Calculated properties

## Ni_Co substitution at the CSL Σ5 (310)[001] symmetric tilt boundary in CaF2-structured CoSi2, most energetically favourable site, 1 impurity atom per 0.89 nm²
r2SCAN results
shortest Ni-Si distance from the solute: 2.33 angstrom
shortest Ni-Co distance from the solute: 2.51 angstrom
Bader charge of solute Ni: -0.19 e
V_Vor(Ni solute): 12.8 Å3